Mg2Y6GaSi3 (I4mm) was studied in r²SCAN+D3(BJ)-ATM (remark: doubtful: the cell and its end members may not have kept one structure), where its energy of mixing ΔE_mix (reference states: MgY3Ga2 and MgY3Si2, both in space group P4/mmm) equals 4.940 meV per atom.